Calculated properties

[MACE-MPA-0 (machine-learned potential)] orthorhombic ZnSiN2 in Pna21, +1% uniaxial strain along [100]: strain energy per atom = 0.947 meV per atom, uniaxial normal stress (compression negative) = 2.869 GPa
[PBEsol] orthorhombic PtSi in Pnma, +1.2% shear strain between [100] and [001]: average nearest-neighbor distance = 2.422 angstrom, shortest bond length from Pt to its first coordination sphere = 2.411 angstrom, largest Pt–ligand distance in the first coordination shell = 2.908 angstrom
[PET-MAD-S 1.6 (machine-learned potential)] InO₃Sc in R3c, #161, +1.2% equibiaxial strain in (0001): strain energy per atom = 3.800 meV per atom, average in-plane stress (tensile positive) = 4.074 GPa
[PBE0@PBE] chalcopyrite BeSnAs2 in I-42d, -0.5% uniaxial strain along [110]: calculated E_g (direct) = 1.996 eV
[r²SCAN] Au₂S₄SiZn in I4̄2m, #121, pressure: 2 GPa: cell length a = 5.236 angstrom, lattice parameter c = 11.65 angstrom, mass density = 6.403 g/cm3, average nearest-neighbor distance = 2.250 angstrom, shortest bond length from Zn to its first coordination sphere = 2.337 angstrom, largest Zn–ligand distance in the first coordination shell = 2.337 angstrom
[PET-MAD-S 1.6 (machine-learned potential)] N₂RuW in P3m1, #156: minimum optical phonon frequency ω_min at the Γ point (imaginary modes negative) = -96.26 1/cm
[PBEsol] BiIn₃O₆ in R3, #146, +2% equibiaxial strain in (0001): mean atomic volume = 13.7 Å³/atom
[PBEsol] rhombohedral AsF₆Na: calculated VBM–CBM gap = 5.33 eV